DFT results

a-SiO2 (1.4 free OH nm⁻²), etch step (*O)2Si(OH)2 + H2O(g) + H2O(g) → (*O)Si(OH)3 + *OH + H2O(g) (H2O breaking the Si-O back bond, with a second H2O as the proton's relay; once the site has reacted with 1 H2O), initial d(Si-O) = 1.61, 1.62, 1.63, 1.63 Å at the reacting Si, 1.63 Å bond broken, cell area 1.45 nm² by HSE06-D3(BJ)//r2SCAN+rVV10 (remark: one patch of a glass that a learned potential made; one site of one small amorphous model; the surface is metastable, as it has a lower form) => calculated thin-slab energy gap before the reaction step, taking surface states into account 6.86 eV, energy of the highest occupied state of the initial slab, referenced to vacuum -8.57 eV, position of the slab's lowest empty level prior to reaction, with the vacuum level set to zero -1.71 eV, calculated electronic gap of the thin product slab (surface states included, no gas-phase products present) 6.95 eV, highest occupied energy level of the slab relative to vacuum after the reaction step and removal of any gaseous product -9.12 eV, lowest unoccupied energy level of the slab relative to vacuum after the reaction step and removal of any gaseous product -2.17 eV
Ge(111), with one Br on each top Ge atom, etch step (*Ge)2GeBr2 + HBr(g) → (*Ge)GeBr3 + *GeH (HBr breaking the Ge-Ge back bond; once the site has reacted with 1 HBr), 1.25 nm² cell by r2SCAN+rVV10 (remark: includes the strain of a crowded layer; its k-points omit Γ, so the gap may be too wide) => calculated thin-slab energy gap before the reaction step, taking surface states into account 1.31 eV